Simulation summary

Calculations on K3Ag3SbAs [R3m] with SevenNet-0+D3(BJ) (machine-learned potential) yield an isotropic shear modulus μ (Hill approximation) of 9.98 GPa, a polycrystalline Young's modulus (Hill) of 26.26 GPa, a mixing enthalpy with respect to R-3m K3Ag3Sb2 and R-3m K3Ag3As2 of 3.163 meV atom⁻¹, a Voigt-Reuss-Hill Poisson ratio ν_VRH of 0.316, a v_L (polycrystal) of 2.804 km s⁻¹ and a v_t (polycrystal) of 1.456 km s⁻¹.
With MACE-MPA-0 (machine-learned potential), we obtain for Zn2CuAg12 [Immm] an isotropic shear modulus μ (Hill approximation) of 21.91 GPa, a polycrystalline Young's modulus (Hill) of 60.35 GPa, a highest zone-center phonon frequency of the computed cell of 149.8 1/cm, a mixing enthalpy with respect to Immm CuAg4 and Immm ZnAg4 of -2.863 meV atom⁻¹, a Voigt-Reuss-Hill Poisson ratio ν_VRH of 0.377 and a v_L (polycrystal) of 3.410 km s⁻¹.